DFT results

According to r2SCAN, LaPd<sub>4</sub>Al (space group Cmmm) has a shear modulus of 44.7 GPa, a Young's modulus of 120 GPa, a Poisson ratio of 0.35, a density of 9.01 g/cm³, a hydrostatic bulk modulus of 131 GPa and a universal anisotropy index of 0.68.

At the r2SCAN level, Sc<sub>4</sub>Zn<sub>2</sub>In<sub>5</sub> (space group P2/m) shows a shear modulus of 36.0 GPa, a Young's modulus of 92.5 GPa, a Poisson ratio of 0.28, a density of 6.26 g/cm³, a hydrostatic bulk modulus of 70.0 GPa and a universal anisotropy index of 2.2.